Calculations on Al2 As1 Cu1 Se2 in #119 with r²SCAN yield a net magnetization of 0.00 μB per atom.

Calculations on Al1 Cs3 Te3 in #14 with r²SCAN yield a net magnetization of 0.00 μB per atom.

With r²SCAN, we obtain for Al1 Mg3 Mo4 N8 in #194 a net magnetization of 0.00 μB per atom.

Calculations on Ca2 Co1 Ni1 O12 Si4 in #5 with r2SCAN+U yield a net magnetization of 0.00 μB per atom.

With r2SCAN+U, we obtain for Cu1 Mn8 O48 Te8 Y7 in #1 (remark: the magnetic order is undecided) a net magnetization of 0.42 μB per atom.

With r2SCAN+rVV10, we obtain for Pb1 S8 Zr4 in #166 a net magnetization of 0.00 μB per atom.

With r²SCAN, we obtain for Ca1 Ga2 Mg6 in #123 a net magnetization of 0.00 μB per atom.

With HSE06+D3, we obtain for Cd1 In1 Sb1 Te1 in #160 a net magnetization of 0.00 μB per atom.

Calculations on F48 Ga7 Re1 Ta8 in #1 with r²SCAN (remark: the magnetic order is undecided) yield a net magnetization of 0.09 μB per atom.

With r²SCAN, we obtain for Ga1 La5 Sn2 in #140 a net magnetization of 0.34 μB per atom.

With r²SCAN, we obtain for BaPbTi2O6 in Amm2 a net magnetization of 0.00 μB per atom.

With r²SCAN, we obtain for Mo2 Si6 Ti1 in #21 a net magnetization of 0.00 μB per atom.

With r2SCAN+rVV10, we obtain for elpasolite Cs$_{2}$KGaF$_{6}$ a net magnetization of 0.00 μB per atom.

With r²SCAN, we obtain for Cu5Si2 in Cmcm a net magnetization of 0.00 μB per atom.

Calculations on K2 Mg1 Sn1 Te4 in #121 with r²SCAN yield a net magnetization of 0.00 μB per atom.

Calculations on Cu1 Li6 Pt2 in #191 with r²SCAN yield a net magnetization of 0.00 μB per atom.

With r2SCAN+U, we obtain for CrVO4-type TiPO$_{4}$ in #63 a net magnetization of 0.00 μB per atom.

With rev-vdW-DF2, we obtain for S1 Sb2 Se2 in #166 a net magnetization of 0.00 μB per atom.

Calculations on Hf2 O7 Sr3 in #36 with r²SCAN yield a net magnetization of 0.00 μB per atom.

With r2SCAN+rVV10, we obtain for K2PdTe2 in Immm a net magnetization of 0.00 μB per atom.

Calculations on Fe3 Ga4 Si1 in #2 with r²SCAN yield a net magnetization of 0.00 μB per atom.

With HSEsol, we obtain for Be1 Ga16 Mg7 Se16 Te16 in #5 a net magnetization of 0.00 μB per atom.

With r²SCAN, we obtain for Mo17 N36 Ru1 in #8 a net magnetization of 0.00 μB per atom.

With r²SCAN, we obtain for Pr3ErO6 in R-3 (remark: 4f moments left out) a net magnetization of 0.00 μB per atom.